{"compound": "AgBC4P4", "space_group": "P-43m", "method": "PET-MAD-S 1.6 (machine-learned potential)", "formation energy per atom [eV atom⁻¹]": 0.98}
{"compound": "Al₂Ga₉In₁₃Se₂₄", "space_group": "P3", "system": "well-separated dopants", "method": "SG4", "computed largest spacing between adjacent energy levels near the Fermi level [eV]": 0.518, "computed E_gap (HOMO-LUMO) [eV]": 0.518}
{"compound": "Mn₁₂Ti", "space_group": "C2/m", "method": "vdW-DF3-opt2", "N(E) within ~0.4 eV of E_F [states/eV per atom]": 1.322}
{"compound": "Rh2B", "space_group": "Pnnm", "system": "(001) surface, 6.3 Å film", "method": "rev-vdW-DF2", "remark": "doubtful: it includes the strain energy of another functional's geometry", "γ_surf [J m-2]": 2.82}